Simulation summary

crystal	space group	functional	result
vacancy-ordered double perovskite Rb2PdBr6	Fm-3m	r2SCAN+rVV10	rms displacement along one axis at 0 K (Rb) 0.058 Å; rms displacement along one axis at 0 K (Pd) 0.038 Å; rms displacement along one axis at 0 K (Br) 0.054 Å
Na$_2$S$_2$O$_6$·2H$_2$O	#62	r2SCAN meta-GGA	rms displacement along one axis at 0 K (Na) 0.071 Å; rms displacement along one axis at 0 K (H) 0.149 Å; rms displacement along one axis at 0 K (S) 0.049 Å; rms displacement along one axis at 0 K (O) 0.072 Å
BaBr$_2$H$_6$N$_2$	#166	r2SCAN+rVV10	rms displacement along one axis at 0 K (Ba) 0.044 Å; rms displacement along one axis at 0 K (N) 0.081 Å; rms displacement along one axis at 0 K (H) 0.162 Å; rms displacement along one axis at 0 K (Br) 0.052 Å
AlCuY	#189	r2SCAN meta-GGA	rms displacement along one axis at 0 K (Y) 0.040 Å; rms displacement along one axis at 0 K (Cu) 0.046 Å; rms displacement along one axis at 0 K (Al) 0.053 Å
Ba$_3$LaS$_4$	#13	r2SCAN+rVV10	rms displacement along one axis at 0 K (Ba) 0.039 Å; rms displacement along one axis at 0 K (La) 0.037 Å; rms displacement along one axis at 0 K (S) 0.054 Å
In2AlCrO6	R3	r2SCAN+U	rms displacement along one axis at 0 K (In) 0.032 Å; rms displacement along one axis at 0 K (Al) 0.043 Å; rms displacement along one axis at 0 K (Cr) 0.035 Å; rms displacement along one axis at 0 K (O) 0.051 Å
Co$_2$O$_{14}$P$_4$Si	#15	r2SCAN+U	rms displacement along one axis at 0 K (Co) 0.043 Å; rms displacement along one axis at 0 K (Si) 0.040 Å; rms displacement along one axis at 0 K (P) 0.041 Å; rms displacement along one axis at 0 K (O) 0.059 Å
N$_4$P$_2$Sn	#35	r2SCAN meta-GGA	rms displacement along one axis at 0 K (Sn) 0.036 Å; rms displacement along one axis at 0 K (P) 0.037 Å; rms displacement along one axis at 0 K (N) 0.052 Å
CuH$_4$O$_{12}$S$_2$Tb$_2$	#14	r2SCAN meta-GGA	rms displacement along one axis at 0 K (Tb) 0.031 Å; rms displacement along one axis at 0 K (Cu) 0.043 Å; rms displacement along one axis at 0 K (H) 0.136 Å; rms displacement along one axis at 0 K (S) 0.041 Å; rms displacement along one axis at 0 K (O) 0.061 Å
Ag3InGa2Se6	I-4	r2SCAN+rVV10	rms displacement along one axis at 0 K (Ag) 0.057 Å; rms displacement along one axis at 0 K (In) 0.044 Å; rms displacement along one axis at 0 K (Ga) 0.046 Å; rms displacement along one axis at 0 K (Se) 0.047 Å
B$_2$BaH$_{11}$N	#62	r2SCAN meta-GGA	rms displacement along one axis at 0 K (Ba) 0.045 Å; rms displacement along one axis at 0 K (B) 0.082 Å; rms displacement along one axis at 0 K (N) 0.088 Å; rms displacement along one axis at 0 K (H) 0.172 Å
Ni$_2$O$_5$S	#12	r2SCAN+U	rms displacement along one axis at 0 K (Ni) 0.043 Å; rms displacement along one axis at 0 K (S) 0.041 Å; rms displacement along one axis at 0 K (O) 0.061 Å
BaCuO$_3$Sr	#12	r2SCAN meta-GGA	rms displacement along one axis at 0 K (Ba) 0.035 Å; rms displacement along one axis at 0 K (Sr) 0.039 Å; rms displacement along one axis at 0 K (Cu) 0.039 Å; rms displacement along one axis at 0 K (O) 0.060 Å
ScMnGe	P-62m	r2SCAN meta-GGA	rms displacement along one axis at 0 K (Sc) 0.046 Å; rms displacement along one axis at 0 K (Mn) 0.044 Å; rms displacement along one axis at 0 K (Ge) 0.040 Å
Au$_3$TaTe$_4$	#215	r2SCAN+rVV10	rms displacement along one axis at 0 K (Au) 0.042 Å; rms displacement along one axis at 0 K (Ta) 0.032 Å; rms displacement along one axis at 0 K (Te) 0.040 Å
Er$_2$Mg$_2$Ru	#139	r2SCAN meta-GGA	rms displacement along one axis at 0 K (Er) 0.035 Å; rms displacement along one axis at 0 K (Mg) 0.065 Å; rms displacement along one axis at 0 K (Ru) 0.037 Å
TaW$_3$	#71	r2SCAN meta-GGA	rms displacement along one axis at 0 K (Ta) 0.025 Å; rms displacement along one axis at 0 K (W) 0.025 Å
AlCr$_3$Mn$_2$Se$_8$	#166	r2SCAN meta-GGA	rms displacement along one axis at 0 K (Mn) 0.047 Å; rms displacement along one axis at 0 K (Al) 0.054 Å; rms displacement along one axis at 0 K (Cr) 0.042 Å; rms displacement along one axis at 0 K (Se) 0.041 Å
HfP$_2$	#62	r2SCAN meta-GGA	rms displacement along one axis at 0 K (Hf) 0.028 Å; rms displacement along one axis at 0 K (P) 0.046 Å
Cl$_3$Zr	#12	r2SCAN+rVV10	rms displacement along one axis at 0 K (Zr) 0.042 Å; rms displacement along one axis at 0 K (Cl) 0.060 Å
Ba3Se2S	C2/c	r2SCAN+rVV10	rms displacement along one axis at 0 K (Ba) 0.040 Å; rms displacement along one axis at 0 K (Se) 0.046 Å; rms displacement along one axis at 0 K (S) 0.058 Å
O$_{12}$S$_3$Ti$_2$	#2	r2SCAN+U	rms displacement along one axis at 0 K (Ti) 0.042 Å; rms displacement along one axis at 0 K (S) 0.042 Å; rms displacement along one axis at 0 K (O) 0.065 Å
luzonite-type InGa3P4	P-43m	r2SCAN meta-GGA	rms displacement along one axis at 0 K (In) 0.039 Å; rms displacement along one axis at 0 K (Ga) 0.042 Å; rms displacement along one axis at 0 K (P) 0.047 Å
Na4RuH6	R-3c	r2SCAN meta-GGA	rms displacement along one axis at 0 K (Na) 0.074 Å; rms displacement along one axis at 0 K (Ru) 0.039 Å; rms displacement along one axis at 0 K (H) 0.144 Å
F$_7$LaSn	#14	r2SCAN meta-GGA	rms displacement along one axis at 0 K (La) 0.034 Å; rms displacement along one axis at 0 K (Sn) 0.034 Å; rms displacement along one axis at 0 K (F) 0.070 Å
F$_4$V	#14	r2SCAN+U+rVV10	rms displacement along one axis at 0 K (V) 0.042 Å; rms displacement along one axis at 0 K (F) 0.067 Å
AuCuIn$_2$Te$_4$	#82	r2SCAN+rVV10	rms displacement along one axis at 0 K (Cu) 0.054 Å; rms displacement along one axis at 0 K (Au) 0.049 Å; rms displacement along one axis at 0 K (In) 0.044 Å; rms displacement along one axis at 0 K (Te) 0.041 Å
CuO$_4$S	#11	r2SCAN+rVV10	rms displacement along one axis at 0 K (Cu) 0.049 Å; rms displacement along one axis at 0 K (S) 0.046 Å; rms displacement along one axis at 0 K (O) 0.064 Å
Au3SbS3	R3c	r2SCAN meta-GGA	rms displacement along one axis at 0 K (Au) 0.042 Å; rms displacement along one axis at 0 K (Sb) 0.042 Å; rms displacement along one axis at 0 K (S) 0.052 Å
fergusonite GdNbO$_4$	-	r2SCAN meta-GGA	rms displacement along one axis at 0 K (Gd) 0.031 Å; rms displacement along one axis at 0 K (Nb) 0.033 Å; rms displacement along one axis at 0 K (O) 0.057 Å
PtSbSi	#61	r2SCAN meta-GGA	rms displacement along one axis at 0 K (Pt) 0.028 Å; rms displacement along one axis at 0 K (Si) 0.046 Å; rms displacement along one axis at 0 K (Sb) 0.033 Å
C4H3AgN2O	P21/c	r2SCAN+rVV10	rms displacement along one axis at 0 K (Ag) 0.052 Å; rms displacement along one axis at 0 K (C) 0.063 Å; rms displacement along one axis at 0 K (O) 0.076 Å; rms displacement along one axis at 0 K (N) 0.063 Å; rms displacement along one axis at 0 K (H) 0.134 Å